Simulation summary

| Formula | Space group | Method | Result |
|---|---|---|---|
| ordered Cs₂Sn₀.₅Ge₀.₅S₃ | Cm | r2SCAN+rVV10 | 11 component of the elastic stiffness tensor in Voigt notation 29.5 GPa; 12 component of the elastic stiffness tensor in Voigt notation 5.6 GPa; 13 component of the elastic stiffness tensor in Voigt notation 13.9 GPa; 22 component of the elastic stiffness tensor in Voigt notation 38.4 GPa; 23 component of the elastic stiffness tensor in Voigt notation 7.8 GPa; 33 component of the elastic stiffness tensor in Voigt notation 39.6 GPa |
| MnFeBr₄ | C2/m | r2SCAN+U+rVV10 | formation energy relative to the convex hull 2 meV/atom; crystal density 4.54 g/cm^3 |